Computed values

Q: What does rev-vdW-DF2 give for adsorbed Cl on Cl-precovered (6.3 nm⁻²) Si-terminated PtSi(011) (cell axes ordered b < a < c) (1.58 nm² cell) (remark: the layer rearranges into a higher form than its reference, and a lower one may exist)?
A: The closest Cl(ads)–Si(surf) contact is 2.07 Å.